Compound & System & Functional & Remark & Reaction energy per added molecule from 0 to 0.7 per nm² [eV] & Reaction energy per added molecule from 0.7 to 1.3 per nm² [eV] & Reaction energy per added molecule from 1.3 to 2 per nm² [eV] & Reaction energy per added molecule from 2 to 2.7 per nm² [eV] \\
\hline
pristine W(110) & inhibitor layer of p-toluidine (bound by toluidine → C7H8N* + ½ H2), cell footprint 1.48 nm² & RPBE//r2SCAN+rVV10 & r2SCAN+rVV10 missed its lab check on layers' densities and losses & -0.93 & -0.68 & 0.84 & 2.69 \\